Computed values

With PBEsol, we obtain for Y3Pd2Sn3 in P-62m a V/N of 23 Å^3/atom.
With r2SCAN+SOC, we obtain for the (11-20) surface of K3Na3Bi2 in P3m1 (8.4 Å film) (remark: doubtful: it includes the strain energy of another functional's geometry) a surface energy γ of 0.3 J m-2.
Calculations on the (110) surface of Pd2AgSb in Fm-3m (6.8 Å film) with HSE06 (remark: doubtful) yield an electronic density of states near the Fermi level (within about 0.2 eV) of 0.339 states/eV per atom.
With r2SCAN+rVV10, we obtain for a Co substitutional on Sn (Co_Sn) (6-fold site) in tritin tetraoxide in P21/c (site fraction 1/12) (remark: doubtful: the moment doesn't fit the electron count, so bands are partly filled on this k-mesh) a net spin magnetization integrated over the cell of 4.034 μB and a max. atomic spin moment ms of 3.046 μB.